{"formula": "pristine Mo(110)", "case": "reaction MoO2Cl2 → MoO2Cl* + Cl* at a full inhibitor layer of ethanethiol (bound by EtSH → C2H5S* + ½ H2; 5.9 per nm²), less one molecule per cell,, 1.54 nm² supercell", "xc": "rev-vdW-DF2//r2SCAN+rVV10", "remark": "not checked against measurements", "energy change of reaction from isolated reactants to adsorbed products [eV]": -3.27}
{"formula": "Σ5 (110)/(7-10)[001] asymmetric tilt grain boundary in rock-salt TiN", "xc": "RPBE", "remark": "not checked against measurements; may depend on the cell's size", "grain boundary energy [J m⁻²]": 1.610}
{"formula": "α-In2Se3 vdW bilayer stacked AcBbA BcCaB with fourfold coordination in the two inner cation planes", "case": "-4% equibiaxial strain, bottom-up stacking notation, uppercase anions", "xc": "rev-vdW-DF2 with spin-orbit coupling", "remark": "not checked against measurements; a layer's own planes slip at some shifts, so it may keep its form only by symmetry", "calculated band gap [eV]": 0.32}
{"formula": "InGaZnO4 (IGZO)", "sg": "No. 10", "case": "tungsten–vacancy defect pair (W_In–Vac_Zn), row-type Ga/Zn order, net charge +1, at the In position surrounded by 6 O between 2.17 and 2.23 Å away", "xc": "DFT (r2SCAN)", "net Bader charge of one zinc atom located 4.3 Å from the centre of the defect [e]": 1.33, "net Bader charge of one gallium atom located 4.4 Å from the centre of the defect [e]": 1.94, "net Bader charge of one zinc atom located 4.4 Å from the centre of the defect [e]": 1.35}
{"formula": "YNiGa intermetallic", "sg": "No. 62", "case": "r2SCAN-relaxed structure, b < a < c", "xc": "r2SCAN + Boltzmann transport with a constant relaxation time", "remark": "this method missed its lab check on Hall coefficients for a constant mean free path; a component's sign depends on the scattering that is assumed", "low-field ordinary Hall constant at 295 K for a field applied along the a direction (positive if hole-like) [×10⁻¹⁰ m³/C]": -0.971, "ordinary low-field Hall coefficient RH for B ∥ b at 295 K (negative for electrons) [×10⁻¹⁰ m³/C]": -5.78, "low-field ordinary Hall coefficient RH at 295 K for B ∥ c [×10⁻¹⁰ m³/C]": 0.521, "295 K ordinary Hall coeff. (low field, avg. over directions, − for electrons, + for holes) [×10⁻¹⁰ m³/C]": -2.08}
{"formula": "α-cristobalite SiO2(101) surface with 4.9 NH2/nm²", "case": "band of the scissor of NH2 bonded to Si (4 modes per cell) at the reacting site after the step N-H* + HfCl4 → N-HfCl3* + HCl, cell area 1.6 nm²", "xc": "HSE06-D3(BJ)", "remark": "not checked against measurements; one of several forms of this termination; the product may have lower forms", "IR intensity per cell with the field normal to the surface [km/mol]": 110}
{"formula": "displacement of H2O from [PdCl3(H2O)]⁻ by Cl⁻ to form [PdCl4]²⁻ in water", "xc": "PBE0-D3(BJ)/SMD//B3LYP-D4 with 12 explicit outer waters", "remark": "the same calculation in ωB97M-V/SMD missed its lab check; the method's mean absolute error on like measurements is 2.2 log units", "decadic logarithm of the complexation constant at 25 °C": -2.3}
{"formula": "aqueous conversion of [Al(C2H5NO2)(OH)(H2O)4]²⁺ (octahedral, singlet, ligand bound by 1 carboxyl O, protonated at amine N) to [Al(C2H5NO2)(OH)(H2O)3]²⁺ (trigonal bipyramidal, singlet, ligand bound by 1 carboxyl O, protonated at amine N)", "case": "balanced by liquid water; ligand, in any protonation state: glycinate", "xc": "r2SCAN-D4/SMD//B3LYP-D4 with no outer waters", "remark": "not checked against measurements", "change in standard Gibbs free energy at 25 °C [kJ mol⁻¹]": 22.6}
{"formula": "gas-phase reaction CoCl3 → CoCl2 + Cl", "xc": "a collision-limit estimate on ωB97M-V//PBE0-D3(BJ)", "remark": "not checked against measurements", "maximum possible log10 k∞ at 200 °C, k∞ in s⁻¹": -1.5, "maximum possible log10 k∞ at 300 °C, k∞ in s⁻¹": 1.5, "maximum possible log10 k∞ at 400 °C, k∞ in s⁻¹": 3.6}
{"formula": "antipolar Pbca polymorph of ZrO2 containing 6.25% scandium in its cation sublattice and 3.12% fluorine in its anion sublattice", "case": "no applied stress, one SQS realization with cell contents Zr30Sc2O62F2", "xc": "DFT-LDA", "remark": "not checked against measurements", "shortest pseudocubic lattice parameter [Å]": 4.983, "intermediate pseudocubic lattice constant [Å]": 5.034, "longest pseudocubic lattice constant [Å]": 5.205}
{"formula": "first transition state in the aqueous cleavage of the Si-O bond of Si(OH)2-O in the ring Si(OH)2O(Si(OH)2O)2 (a cluster model of strained SiO2) by HF2⁻", "case": "3 further explicit waters, etchant at 1 mol/L, associative path; at this point: Si-F forms", "xc": "B3LYP-D4/C-PCM", "length of the Si–O bond to the leaving group [Å]": 1.669, "modulus of the imaginary frequency ωi [1/cm]": 157, "interatomic distance r(Si-F) for the developing bond [Å]": 2.297, "angle between the forming bond and the leaving-group bond [deg]": 175}
{"formula": "amorphous phase of In-Ga-Zn-O with 1:4:1 cation stoichiometry", "case": "Ga atom (bonded to 4 O at 1.82 to 1.94 Å), defect-free, melt-quenched sample 2", "xc": "r2SCAN with semicore states", "remark": "such values missed their lab check; a learned potential made the glass", "⁷¹Ga C_Q [MHz]": 25.9}
{"formula": "a-HfO2 slab with 6.7 surface OH per nm²", "case": "reaction O-H* + HfCp2Me2 → O-Hf(C5H5)Me2* + CpH (HfCp2Me2 = bis(cyclopentadienyl)dimethylhafnium) at a full inhibitor layer of trimethoxy(propyl)silane (bound by Si(nPr)(OMe)3 + H* → SiC5H13O2* + CH4O; 2.5 per nm²), less one molecule per cell,, 1.19 nm² supercell, gas pressure 10 Pa", "xc": "transition-state theory on r2SCAN+rVV10", "remark": "not checked against measurements; from a constrained structure, not a true saddle; one patch of a glass that a learned potential made; with estimated vibrations", "log10(r_net / s⁻¹) per site at 150 °C, competing reactions neglected": -25.5, "log10(r_net / s⁻¹) per site at 250 °C, competing reactions neglected": -21.1, "log10(r_net / s⁻¹) per site at 350 °C, competing reactions neglected": -18.2}
{"formula": "Bi_W defect in a free-standing 2H-WSe2 monolayer", "xc": "rev-vdW-DF2", "remark": "such values missed their lab check", "transition level ε(+/0) measured from the VBM [eV]": -0.05, "transition level ε(+/0) measured down from the CBM [eV]": 1.65, "(+1/0) transition level referenced to vacuum [eV]": -5.37, "transition level ε(0/-) measured from the VBM [eV]": 0.77, "transition level ε(0/-) measured down from the CBM [eV]": 0.83, "(0/-1) transition level referenced to vacuum [eV]": -4.55}
{"formula": "a shorted capacitor of polar (Pca21) Hf0.5Zr0.5O2 (001) on W(110) and under Mo(110)", "case": "8 cation planes thick, ordered alloy, bcc W and bcc Mo strained to fit the film, abrupt single-domain model, polarization counted from cubic fluorite, polarized away from the top interface", "xc": "TASK on r2SCAN+rVV10 geometries", "remark": "not checked against measurements; sensitive to the k-mesh", "out-of-plane E-field in the film (negative if depolarizing) [MV/cm]": 1.4}
{"formula": "amorphous InGaO_x (In/Ga = 2/1)", "case": "Ga atom (bonded to 4 O; to 5 O without the defect; 2.19 Å from the defect) at an O vacancy (charge 0; the missing O was bonded to 3 In and 1 Ga; nearest metals In at 1.7 Å, In at 2.0 Å, Ga at 2.2 Å, In at 2.7 Å and Ga at 3.3 Å)", "xc": "HSE06 on r2SCAN geometries", "remark": "such values missed their lab check; a learned potential made the glass; includes a lasting rearrangement of the glass; the sign means little, as η is near 1", "⁷¹Ga C_Q [MHz]": -11.2}
{"formula": "CH2COH(a) → CHCOH(a) + H(a) on the Rh(111) facet", "xc": "harmonic transition-state theory on r2SCAN+rVV10//rev-vdW-DF2", "remark": "the same calculation in rev-vdW-DF2 missed its lab check on barriers; the slab's lower magnetic state isn't used", "log10 kf(200 °C) in s⁻¹": 12.1, "log10 kf(300 °C) in s⁻¹": 12.3, "log10 kf(400 °C) in s⁻¹": 12.4, "log10 of the reverse rate coefficient in s⁻¹ per surface site at 300 °C, for unit coverages of the reacting species": 6.9}
{"formula": "beta-Si3N4 (0001) with 6.0 OH and 6.0 NH groups per nm²", "case": "reaction O-H* + Mo(cht)(CO)3 → O-Mo(CO)3(cht·H)* (Mo(cht)(CO)3 = tricarbonyl(cycloheptatriene)molybdenum), 1.50 nm² supercell", "xc": "ωB97M-V//r2SCAN+rVV10", "remark": "not checked against measurements; the slab has a lower form", "energy change of reaction from isolated reactants to adsorbed products [eV]": -0.73}
{"formula": "CdTe (cadmium telluride)", "sg": "No. 216", "case": "intrinsic stacking fault (ISF) on (111), 2% in-plane biaxial tension (strain)", "xc": "HSE06 on r2SCAN geometries", "remark": "not checked against measurements", "planar fault energy [mJ/m²]": 10.7}
{"formula": "wurtzite gallium nitride", "case": "cadmium–silicon defect pair (Cd_Ga–Si_Ga), spin magnetic moments of 1 and 0 μB in charge states +1 and 0, respectively", "xc": "HISS", "remark": "this method missed its lab check", "transition level ε(+/0) measured from the VBM [eV]": 0.39, "transition level ε(+/0) measured down from the CBM [eV]": 3.67}
{"formula": "HfSiO4", "sg": "I41/amd", "case": "interstitial H, net spin 0 μB at charge +1 and 1 μB at charge 0", "xc": "hybrid DFT (HSE06)", "remark": "one charge is never the lowest (negative U)", "total mass-weighted distortion ΔQ (+1/0) [amu^½ Å]": 3.55, "maximum ionic displacement between the +1 and 0 charge states [Å]": 0.78}
{"formula": "amorphous InZnO_x (In/Zn = 1/3)", "case": "In atom (bonded to 6 O; 2.53 Å from the defect) at interstitial H (charge +1; as a hydroxyl; nearest metals Zn at 2.4 Å, Zn at 2.4 Å, Zn at 2.4 Å, In at 2.5 Å and In at 2.7 Å)", "xc": "HSE06 on r2SCAN geometries", "remark": "such values missed their lab check, which had only other elements; a learned potential made the glass", "C_Q(¹¹⁵In) [MHz]": -224}
{"formula": "the reaction ScCl* → Sc* + Cl* on Al/Sc-terminated Al3Sc(111) precovered with 12.1 N per nm²", "case": "1.16 nm² cell", "xc": "optB88-vdW//rev-vdW-DF2", "remark": "the same calculation in rev-vdW-DF2 missed its lab check on clean surfaces' barriers; the surface itself rearranges; the layer rearranges into a higher form than its reference, and a lower one may exist; the layer rearranges into a lower form than its reference; the layer has a lower arrangement that the search missed; the barrier may be too high, as the path starts above the reactants' lowest state; may include a further rebuilding of the surface", "activation barrier for the back reaction starting from separately adsorbed products [eV]": 0.88}
{"formula": "H-covered Si(001)-2×1", "case": "reaction SiH2(g) + H* → SiH3* (insertion in a surface bond) at a surface Ge atom next to Si, 2.36 nm² cell", "xc": "RPBE//r2SCAN+rVV10", "remark": "not checked against measurements; a structure isn't fully relaxed", "energy of reaction, from isolated reactants to product [eV]": -2.59}